Calculated properties

We ran r2SCAN meta-GGA on the (100) surface of Heusler TmAu2In in Fm-3m (ending in half a plane of Au over TmIn) and found that its γ_surf is 1.24 J m-2. When the (100) face of monoclinic BiSbTe3 in P21/m (Te termination above SbTe, from the bulk band edges) is calculated with HSE06 hybrid DFT, the EA is 4.42 eV.